DFT-HSE06 gives Li3AsO4 [P-43n, No. 218] an atomic volume of 10 A^3/atom.

TM gives C6H6N2O5 [P21/c, No. 14] (P = 2 GPa) a calculated band-gap energy of 2.5 eV.

PBEsol+DMFT gives TaVS5 [P-1, No. 2] a long-time d-shell moment in the paramagnet (maximum over sites) of 0.818 μB, a largest instantaneous d-shell moment m_inst of 1.966 μB and a quasiparticle mass enhancement of 1.680.

DFT-r2SCAN predicts that Mo3Rh4Ir [Cmm2] has a ΔEf of -0.1 eV/atom.

DFT (LDA) predicts that WNb3S7Te [Pm, No. 6] has an average DOS within approximately ±0.4 eV of the Fermi level of 0.612 states/eV per atom.

MGGAC predicts that Ga2Al5P4As3 [R3m] has a reciprocal of the direction-averaged inverse hole effective mass of 0.380 m₀.

MACE-MPA-0 (machine-learned potential) predicts that Mg6SnO8 [Fm-3m] (+0.75% biaxial strain in the (001) plane) has an E_strained − E_unstrained of 0.772 meV atom⁻¹ and an avg. in-plane stress (+ = tension) of 1.496 GPa.

SCAN+rVV10 gives PtLi8 [I4/mmm, No. 139] a calculated band-gap energy of 0.0 eV.

DFT (LDA) gives TiSiC2 [P63mc] (+3.6% shear strain between [0001] and [11-20]) a calculated min. direct gap of 0.969 eV.

DFT-r2SCAN gives Nb3CrC3 [R3m, No. 160] ((0001) in-plane biaxial strain of +1.5%, no out-of-plane cell relaxation) a mean NN distance of 2.158 Å, a smallest first-neighbour distance of niobium of 2.187 Å and a first-shell Nb bond distance (max.) of 2.278 Å.

AM05 predicts that ZrW2NbC4 [C2/m, No. 12] (+0.8% biaxial strain parallel to (001)) has a calculated band-gap energy of 0.0 eV.

DFT-HSE06 gives Be2CuScTe4 [Aem2, No. 39] an energy difference ΔE with respect to the I-42m ordered configuration of -1.719 meV atom⁻¹.

WC predicts that La2AgPb [Fm-3m, No. 225] has an average DOS within approximately ±0.2 eV of the Fermi level of 1.073 states/eV per atom and an average Fermi velocity of 2.278 10⁵ m/s.

r2SCAN+rVV10 gives Tl2FeFCl3 [Immm, No. 71] (remark: not the ground state) a net magnetic moment μ of 0.6 Bohr magnetons per atom.

PET-OMAD-S (machine-learned potential) gives CaWAs3 [C2/m, No. 12] an atomic volume of 24 A^3/atom.

DFT-r2SCAN predicts that C5Ge4Si7 [Pm] has an atomic volume of 15 A^3/atom.

HSE06+D3(BJ) predicts that PdSe2 [Fd-3m, No. 227] has a calculated min. direct gap of 0.939 eV and an energy difference ΔE with respect to the Pnnm phase of 36.36 meV atom⁻¹.

DFT-HSE06 gives Ti2MoCo [Fm-3m, No. 225] an average DOS within approximately ±0.2 eV of the Fermi level of 0.456 states/eV per atom and an average Fermi velocity of 5.644 10⁵ m/s.

DFT-r2SCAN predicts that Sc2S2Se [Immm, No. 71] (strained +4.5% in shear between [001] and [100]) (remark: doubtful) has a reciprocal of the direction-averaged inverse hole effective mass of 0.364 m₀.

DFT-HSE06 predicts that B5PAs3Sb [R3m, No. 160] (+1% biaxial strain parallel to (10-10)) has a calculated band-gap energy of 1.0 eV.

DFT-r2SCAN gives Pb4Zn2Se3Te3 [C2/m, No. 12] (P = 4.5 GPa) a first-shell Pb bond distance (max.) of 3.186 Å and a volumetric change of -11.77 %.

DFT-PBEsol gives MoRu2 [C2/m, No. 12] a calculated band-gap energy of 0.0 eV.

r2SCAN+rVV10 gives WSn2PtS8 [P2/m] an atomic volume of 21 A^3/atom.

Measurements on CO2 (solid, Pa-3) find a density of 1.53 g/cm³. HSE06+D3 predicts that CO2 [Pbcn, No. 60] has an a-axis lattice constant of 4.866 Å, a length of lattice vector b of 6.423 Å, a c-axis length of 5.954 Å, a crystallographic density Dx of 1.571 g/cc, a mean NN distance of 1.162 Å and a smallest first-neighbour distance of oxygen of 1.162 Å.